DFT results

| Crystal | Symmetry | Case | Theory | Theoretical E_gap [eV] |
|---|---|---|---|---|
| Hg2Zn3STe4 | R3m | on the lattice of Cd2Zn3STe4 | HSE06 hybrid DFT | 0.47 |
| AlZnTa₂ | Amm2 | (001) plane strained biaxially by +2% | HSEsol | 0.00 |